Computed values

r²SCAN gives tetragonal TiSi$_{3}$O$_{8}$ (P-4m2) (in the unit cell of GeSi$_{3}$O$_{8}$) (remark: doubtful) an electron effective mass of 2.19 mₑ.
PBE+D3(BJ) gives orthorhombic AlB$_{3}$N$_{3}$P (Pmm2) an electron effective mass of 0.48 mₑ.
PBE gives tetragonal NaLaTi$_{2}$O$_{6}$ (P4/mmm) an electron effective mass of 0.59 mₑ.
r²SCAN predicts that orthorhombic ZrP$_{2}$S$_{6}$ (Fdd2) (in the unit cell of TiP$_{2}$S$_{6}$) (remark: doubtful) has an electron effective mass of 1.31 mₑ.